First-principles data

r2SCAN+rVV10 predicts that the reaction O-H* + HfCp2Cl2 → O-Hf(C5H5)Cl2* + CpH (HfCp2Cl2 = dichlorobis(cyclopentadienyl)hafnium) at a full inhibitor layer of butanethiol (bound by BuSH + OH* → C4H9S* + H2O; 3.3 per nm²) on amorphous HfO2 with 6.7 OH per 100 Å² of surface (surface cell area 1.19 nm²) (remark: not checked against measurements; a surface atom is drawn up, over an unknown barrier; one patch of a glass that a learned potential made) has a reaction energy (from the separated reactants to the adsorbed products) of 0.38 eV and a reaction energy (from the separated reactants to the separated products) of 0.60 eV. r2SCAN gives a freestanding 1.09 nm thick membrane with (110) surface orientation, made of cubic Ir (space group Fm-3m) (8 atomic layers thick, top surface covered by an ordered oxygen overlayer at 9.5 atoms nm⁻², T = 300 K, current ∥ [1-10], from atomic-sphere projections) a share of the ballistic conductance (layer 6 from the top) of 8.8 %, a share of the ballistic conductance (layer 7 from the top) of 12.8 % and a share of the ballistic conductance (layer 8 from the top) of 16.6 %. CCSD(T)//ωB97X-D3(BJ) gives dissociative electron capture by gaseous MgBr2 to give MgBr⁻ and atomic bromine (remark: not checked against measurements) a thermochemical threshold energy at 0 K of 2.42 eV. r2SCAN gives a single N-for-O substitution in an amorphous oxide with cation composition In:Ga:Zn = 2:2:1 (for EF at the conduction band minimum and ½N2 and ½O2 reservoirs, at the oxygen site formerly bound to gallium at 1.82 and 1.86 Å and zinc at 1.95 Å) (remark: a learned potential made the glass; not checked against measurements, and a related check on crystals missed; one site in one model) a formation energy (charge +1) of 5.29 eV and a formation energy (charge -1) of 4.56 eV. ωB97M-V//ωB97X-D3(BJ) gives Hf(NCO)4⁺ → NCO⁺ + Hf(NCO)3 (gas phase) (remark: not checked against measurements) a dissociation energy at 0 K of 6.42 eV. r2SCAN gives an In atom (neighbours O at 2.10, 2.18, 2.18, 2.20, 2.29 and 2.39 Å; nearest metal In at 3.20 Å; 5.14 Å from the defect) at an O vacancy (charge +1; the missing O was bonded to 3 In and 1 Zn; nearest metals In at 1.9 Å, Zn at 2.2 Å, In at 2.3 Å, In at 2.4 Å and Ga at 3.3 Å) in amorphous 2:1:1 indium-gallium-zinc oxide (remark: a learned potential made the glass; this form is never the stable one in HSE06) a net s spin on the atom (in its PAW sphere) of 0.002 electrons, a net p spin on the atom (in its PAW sphere) of 0.000 electrons and a net d spin on the atom (in its PAW sphere) of 0.000 electrons. r2SCAN predicts that an In atom (bonded to 6 O; to 5 O without the defect; 3.88 Å from the defect) at interstitial H (charge +1; as a hydroxyl; nearest metals In at 2.6 Å, In at 2.7 Å, In at 2.8 Å, In at 2.9 Å and In at 3.0 Å) in amorphous indium gallium oxide with an atomic In:Ga ratio of 3:1 (remark: such values missed their lab check, which had only other elements; a learned potential made the glass; includes a lasting rearrangement of the glass) has a quadrupole coupling C_Q of ¹¹⁵In of 287 MHz and a field-gradient asymmetry η of 0.38. HSE06 gives interstitial boron (B_i) in zincblende GeSi (ordered alloy, total magnetic moment 0 μB for q = +1 and 1 μB for q = 0, metastable configuration for q = +1) (remark: one charge is never the lowest (negative U); such values missed their lab check) a relaxation energy (charge +1, from the geometry of charge 0) of 0.25 eV, a Huang Rhys factor (charge +1, from the geometry of charge 0) of 18, an effective phonon energy (charge +1, along the +1/0 configuration coordinate) of 14 meV, a relaxation energy (charge 0, from the geometry of charge +1) of 0.09 eV, a Huang Rhys factor (charge 0, from the geometry of charge +1) of 7.7 and an effective phonon energy (charge 0, along the +1/0 configuration coordinate) of 11 meV. DD-r2SCAN gives an arsenic substitutional on oxygen (As_O) in sapphire (Al2O3) (most stable geometry for each charge state) (remark: not checked against measurements) a transition level above valence band (+1/0) of 4.80 eV, a pressure coefficient of the transition level's height above the valence band (+1/0) of 1 meV/GPa and a pressure coefficient of the transition level's depth below the conduction band (+1/0) of 49 meV/GPa. rev-vdW-DF2 predicts that *Ta(CH3)Br4 → *TaBr4 + *CH3 on the Al-terminated (110) facet of Al3Ta has a Ta-C distance in the transition state (breaking bond) of 3.16 Å, a magnitude of the transition state's imaginary frequency (rigid slab) of 52 cm-1, a net Bader charge on the adsorbate in the transition state of -2.27 e and a zero-point correction to the forward barrier of -0.02 eV. PBEsol predicts that an SnS-type monolayer of SnS (at +1% biaxial strain, in a form with no polar shift, on the polar form's lattice) (remark: not checked against measurements) has an energy relative to the polar form of 7.25 meV per 4-atom cell. harmonic transition-state theory on optB88-vdW//rev-vdW-DF2 predicts that the reaction Ni(CH2CHCH2)(Cp)* → Ni(Cp)* + CH2CHCH2* on Ni/Si-terminated NiSi(111) (remark: the same calculation in rev-vdW-DF2 missed its lab check on barriers) has a log10 of the forward rate constant in s⁻¹ (200 °C) of 8.7, a log10 of the forward rate constant in s⁻¹ (300 °C) of 9.6, a log10 of the forward rate constant in s⁻¹ (400 °C) of 10.2, a log10 of the backward rate constant in s⁻¹ (300 °C, per site at unit coverages) of -11.9 and a log10 of the reaction probability per collision from the gas (300 °C) of 0.0. RPBE//rev-vdW-DF2 predicts that the conversion of adsorbed Co(tmeda)Cl2 and adsorbed AlCl2 to adsorbed Co(tmeda)Cl and adsorbed AlCl3 on the Al/Co termination of CoAl(110) (tmeda: tetramethylethylenediamine) (remark: this method puts whole depositions too far uphill; may include the slab's own magnetism) has a reaction energy (each species adsorbed separately) of -0.55 eV. r2SCAN+rVV10 gives the band of the Si-O stretch of O bonded to Hf and Si (mixed with the Hf-O stretch of O bonded to Hf and Si; one mode per cell) at the reacting site after the step Hf-O-H* + HfCl4 → Hf-O-HfCl3* + HCl (earlier: HfCl4 binds at O-H and loses Cl as HCl, then H2O replaces the grafted group's Cl with OH, releasing HCl (three times)) on α-cristobalite SiO2(101) slab bearing 4.9 single silanols (≡Si-OH) per square nanometer of surface (1.6 nm² surface cell) (remark: not checked against measurements; the product may have lower forms) an infrared intensity (per cell, field normal to the surface) of 260 km/mol. r2SCAN-D4//ωB97X-D3(BJ) gives the dissociative (e,2e) reaction of gas-phase SeCl4 leading to neutral SeCl3 and the Cl⁺ ion (remark: not checked against measurements) a thermochemical threshold energy at 0 K of 14.90 eV. r2SCAN+rVV10 gives the reaction Si-O + H2O → Si-OH + H-O of one molecule with one Si-O bond in borophosphosilicate glass with three B and two P to 14 Si (modelled as Si28B6P4O75) (mean over 3 typical bonds) (remark: barely checked against measurements; the glass is a bond-switching model; probably about 0.2 eV too low, to judge by coupled cluster on molecules; at some sites a higher saddle may lie on the way; at some sites it includes the molecule's move from another atom, where it may react more easily) an activation barrier (from the molecule's lowest state beside the bond) of 1.80 eV. HSE06 on r2SCAN geometries predicts that a Ga atom (bonded to 4 O at 1.80 to 1.96 Å) in reduced-density amorphous InGaZnO4 (ρ = 5.53 g cm⁻³) (pristine structure from quench run 3) (remark: such values missed their lab check; a learned potential made the glass) has a quadrupole coupling C_Q of ⁷¹Ga of 18.3 MHz. rev-vdW-DF2 predicts that Cr(acac)3 adsorbed on bare Cu(111) (coverage 0.67 per nm², intact) (remark: partly dissociated, with a bond stretched by over 18%) has a shortest bond from adsorbate Cr to surface Cu of 2.67 Å. r2SCAN ΔSCF on r2SCAN+rVV10 geometries gives a Cl atom (bonded to Si, and to Co of the surface) of intact adsorbed SiMe3Cl on adsorbate-free Co (0001) facet (coverage 1.19 × 10¹⁴ cm⁻²) (remark: not checked against measurements; at best metastable, as a reacted form is lower) a core-level Cl 2p3/2 binding-energy shift (relative to Cl bonded to Si in gaseous SiMe3Cl, after adding the adsorbate-free surface's work function) of -0.69 eV, an initial-state part of the Cl 2p3/2 shift (relative to Cl bonded to Si in gaseous SiMe3Cl, after adding the adsorbate-free surface's work function) of 1.75 eV and a final-state (screening) part of the Cl 2p3/2 shift (relative to Cl bonded to Si in gaseous SiMe3Cl, after adding the adsorbate-free surface's work function) of -2.44 eV. r2SCAN gives a Zn atom (bonded to 4 O; 3.67 Å from the defect) at an O vacancy holding two H (charge +2; as one H on metal and a hydroxyl; the missing O was bonded to 1 In, 1 Ga and 2 Zn; nearest metals Zn at 1.7 Å, Ga at 2.0 Å, Zn at 2.1 Å, In at 3.0 Å and Ga at 3.4 Å) in amorphous 3:1:2 indium-gallium-zinc oxide (remark: not checked against measurements; a learned potential made the glass; includes a lasting rearrangement of the glass; without the cell's charged background, about 0.2 eV higher per unit of positive charge; with the core hole its sign may differ) an initial-state Zn 1s binding-energy shift (relative to its element's mean in the defect-free film) of -0.49 eV and an initial-state Zn 1s binding-energy shift (relative to the same atom without the defect) of -0.41 eV. rev-vdW-DF2 predicts that CH3C/Pt(111) (supercell area of 1.29 nm²) (remark: a forced packing, past saturation) has a mean formation energy per adsorbate (14.8 per nm², against CH4(g) and H2(g)) of 3.72 eV. RPBE on r2SCAN+rVV10 geometries gives a metal–ferroelectric–metal stack (P4mm BaTiO3 (001) film, RuAl (001) electrodes with Ru termination, short-circuited) (17 cation layers, TiO2-terminated, CsCl-type RuAl strained to match the film, abrupt interfaces, single domain) (remark: the same calculation in r2SCAN+rVV10 missed its lab check; the electrode is strained by up to 5.9%; carriers spilled into the film in r2SCAN+rVV10, so barriers and fields reflect a pinned band edge, not the interface; includes any change in the interface's bonding) a change in the electron barrier on polarization switching (pointing away from the electrode minus toward it) of 0.64 eV. PBEsol predicts that wurtzite GaN co-doped with Be (12.5% of cation sites) and Sn (12.5% of cation sites) (cell and ions relaxed to zero stress, single Ga36Be6Sn6N48 SQS cell) (remark: the same calculation in r2SCAN+rVV10 missed its lab check) has an optical permittivity perpendicular to c of 6.25 and an optical permittivity along c of 6.53. r2SCAN gives an interstitial Ca in OSG (SiCOH) (a quarter of bridging linkages CH2) (EF halfway between the valence and conduction band edges) (remark: not checked against measurements; the glass is a bond-switching model) a most stable charge state of 2 e. TASK predicts that an O vacancy with added H near the interface of orthorhombic Hf0.5Zr0.5O2(100) on amorphous SiO2 (0.3 Å into the orthorhombic Hf0.5Zr0.5O2 from interface 1) (remark: one site in one model; a metastable level in HSE06; the same calculation in HSE06 missed its lab check) has a transition level above valence band of orthorhombic Hf0.5Zr0.5O2 (+1/0) of 4.59 eV. HSE06 gives interstitial nickel (Ni_i) in wurtzite GaN (spin state with total moment 2 μB for defect charge +2 and 1 μB for defect charge +1) (remark: such barriers missed their lab check, and real ones can be far lower) a classical capture barrier from the configuration-coordinate curves (electron capture at charge +2) of 0.71 eV, a Marcus capture barrier (electron capture at charge +2) of 0.27 eV, a classical capture barrier from the configuration-coordinate curves (hole capture at charge +1) of 0.03 eV and a Marcus capture barrier (hole capture at charge +1) of 0.03 eV. CCSD(T)//ωB97X-D3(BJ) gives the removal of CO from gaseous IrBr(CO) to leave IrBr (remark: not checked against measurements) a bond dissociation energy at 0 K of 2.48 eV. r2SCAN+rVV10 gives the reaction Si-N + H2 → Si-H + H-N of one molecule with one Si-N bond in amorphous Si3N4 (at one 1.75 Å bond picked as typical, with the attacked Si bonded to 4 N, and the leaving N to 3 Si at angles of 113° and 123° to the bond) (remark: this method missed its lab check on reaction energies; a learned potential made the glass; the attacked bond doesn't fully break) a free energy of reaction (each gas at 1 bar, 25 °C) of 1.70 eV, a free energy of reaction (each gas at 1 bar, 400 °C) of 2.22 eV and a free energy of reaction (each gas at 1 bar, 900 °C) of 2.93 eV. PBEsol + Boltzmann transport with a constant relaxation time gives orthorhombic K-Au-In compound K3Au5In (space group Imma) (after r2SCAN structural relaxation, unit cell with a < c < b) (remark: the same calculation in r2SCAN missed its lab check on Hall coefficients for a constant mean free path) an ordinary weak-field Hall coefficient at 295 K (negative if electron-like) (field along a) of -14.1 ×10⁻¹⁰ m³/C, an ordinary weak-field Hall coefficient at 295 K (negative if electron-like) (field along b) of -11.8 ×10⁻¹⁰ m³/C, an ordinary weak-field Hall coefficient at 295 K (negative if electron-like) (field along c) of -1.36 ×10⁻¹⁰ m³/C and an ordinary weak-field Hall coefficient at 295 K (negative if electron-like) (averaged over directions) of -9.07 ×10⁻¹⁰ m³/C. r2SCAN+rVV10//rev-vdW-DF2 predicts that Ni(111) with adsorbed cyclo-C(CHCH3)CHCHCHCH (remark: the same calculation in rev-vdW-DF2 missed its lab check on binding energies) has a harmonic free energy of adsorption at 10 Pa (200 °C) of -1.59 eV, a harmonic free energy of adsorption at 10 Pa (300 °C) of -1.29 eV and a harmonic free energy of adsorption at 10 Pa (400 °C) of -1.00 eV. rev-vdW-DF2 predicts that H2O_ad + O_ad → 2 OH_ad on the mixed Al–Ir termination of IrAl(110) (remark: not checked against measurements) has a reaction energy (each species adsorbed separately) of -0.20 eV. LAK on r2SCAN geometries gives an O atom (bonded to 3 In and 1 Ga at 1.86 to 2.32 Å) in amorphous In-Ga oxide (In:Ga = 1:1) (defect-free, quenched sample 1) (remark: such values missed their lab check; a learned potential made the glass) a quadrupole coupling C_Q of ¹⁷O of -2.61 MHz.